First-principles data

| formula | symmetry | case | method | remark | work function [eV] |
|---|---|---|---|---|---|
| MgAl2B6 | P6/mmm | (10-10) surface, 9.1 Å film | DFT (r2SCAN) | doubtful | 5.2 |
| RhInBi | F-43m, no. 216 | (110) surface plane, 11.4 Å thick | DFT (LDA) | - | 4.4 |
| cobalt diselenide | Fd-3m, no. 227 | (001) surface plane, 7.2 Å thick | DFT (LDA) | - | 5.1 |
| Ag4Cu | Pmmm | (110) surface, 4.5 Å film | r2SCAN+SOC | - | 4.6 |
| FePtNi | - | (100) film, about 8 Å thick, orientation given in the ordered crystal's axes, with cobalt in place of the outermost iron | hybrid DFT (HSE06) | - | 4.6 |
| TaPd2 | I4/mmm, no. 139 | (001) surface plane, 8.4 Å thick | r2SCAN+SOC | - | 5.1 |
| RuRh3 | I4/mmm, no. 139 | (100) surface plane, 7.5 Å thick | DFT (r2SCAN) | - | 5.1 |
| Y5P4S | I4/m, no. 87 | (100) surface plane, 8.8 Å thick | DFT (r2SCAN) | - | 3.3 |
| MnIr2Al4 | - | (0001) film, about 13 Å thick (on the ordered crystal's own axes), with Ga for the outermost Al | DFT-PBEsol | - | 4.5 |
| PdAu2Sn6 | - | (100) film, ~10 Å thick, indexed on the ordered crystal's axes | TASK | - | 4.2 |
| VIr8 | - | (110) film, ≈11-Å-thick layer, film plane {100} in the underlying cubic frame, outermost Ir exchanged for Rh | hybrid DFT (HSE06) | - | 4.8 |
| MgLa2Zn | Fm-3m | (110) surface, 5.4 Å film | r2SCAN+D3(BJ)-ATM | - | 3.1 |
| Zr2Co2Au | P4/mbm, no. 127 | (100) surface plane, 10.4 Å thick | DFT (r2SCAN) | - | 3.6 |
| Hf2RuZn | P4/mmm, no. 123 | (110) surface plane, 13.6 Å thick | hybrid DFT (HSE06) | - | 4.4 |
| PtNi4Cu4 | I4/mmm, no. 139 | (110) surface plane, 10.7 Å thick | rVV10 | doubtful | 5.2 |
| ZrNi2Ga | - | (110) film, approx. thickness 8 Å, Ge instead of the outermost Ga | HSE03 | - | 3.7 |
| MnPtAl | P63/mmc, no. 194 | (11-20) surface plane, 6.4 Å thick | DFT (r2SCAN) | - | 4.7 |
| Ni3Cu | R-3m, no. 166 | (11-20) surface plane, 7.4 Å thick | BEEF-vdW | - | 4.6 |
| Ti2Pd2In | P4/mbm | (100) surface, 7.4 Å film | hybrid DFT (HSE06) | - | 3.8 |
| Ta4Au | Fmmm, no. 69 | (001) surface plane, 11.3 Å thick | DFT (r2SCAN) | - | 4.9 |
| Ca4Sb2N | I4/mmm, no. 139 | (100) surface plane, 9.5 Å thick | DFT (LDA) | - | 4.2 |
| iridium diphosphide | P21/c, no. 14 | (010) surface plane, 8.7 Å thick | rev-vdW-DF2 | - | 5.3 |
| ZrRhGa | P-62m, no. 189 | (10-10) surface plane, 6.2 Å thick | DFT-PBEsol | - | 4.0 |
| ScAuIn | - | (11-20) film, approx. thickness 9 Å, Al instead of the outermost In | hybrid DFT (HSE06) | - | 4.3 |